DFT results

SrNa2S2 [P-3m1] was studied in LDA (remark: doubtful: it includes the strain energy of another functional's geometry), where its energy of formation equals -1.6 eV/atom. Sr3FeNb2O9 [P-3m1] was studied in PET-OMat-S (machine-learned potential), where its volume equals 13 Å³/atom. TaB2F8 [C2/m] was studied in OFR2 (remark: doubtful: the cells may be in different spin or electronic states, so their differences needn't come from the stated change), where its calculated band gap equals 0.0 eV. Sc6FeSe2 [P-62m] was studied in r2SCAN, where its density of states within about 0.2 eV of the Fermi level equals 1.012 states/eV per atom. LiInGe [F-43m] (on the lattice of LiInSn) was studied in MACE-MPA-0 (machine-learned potential), where its shear modulus (Hill average) equals 11.80 GPa, its Young's modulus (Hill average) equals 28.19 GPa, its elastic constant C11 equals 30.90 GPa, its elastic constant C12 equals 7.61 GPa, its elastic constant C44 equals 11.90 GPa and its Poisson's ratio (Hill average) equals 0.195. Within LDA, NbCoSe2 [P-4m2] (+1.2% biaxial strain in the (001) plane) is found to have a volume of 20 Å³/atom. Within PET-MAD-S 1.6+D3(BJ) (machine-learned potential), C4H4GaI3N2 [P-1] (at 6 GPa) (remark: without LO-TO splitting) is found to have a top optical phonon of 3238 cm-1. Within MACE-MPA-0 (machine-learned potential), Nb4CrOsB4 [P4/m] is found to have a shear modulus (Hill average) of 164.8 GPa, a Young's modulus (Hill average) of 420.8 GPa, an elastic constant C11 of 513.9 GPa, an elastic constant C12 of 196.2 GPa, an elastic constant C13 of 233.8 GPa and an elastic constant C33 of 473.1 GPa.